Simulation summary

formula  symmetry  theory  lowest ω_opt(Γ) (< 0 if imaginary) [cm^-1]
AlBP2  P-4m2  DFT (PBE)  190.2
Fe4Mn  I4/mmm  MEAM (force field)  162.3